Formula & Symmetry & Functional & ρ [g cm⁻³] & Atomisation energy per atom [eV atom⁻¹] & Density of states at the Fermi energy [per eV per atom] \\
\hline
Hf3Mg2Na & P-6m2, no. 187 & r2SCAN+rVV10 & 7.15 & 4.04 & 0.877 \\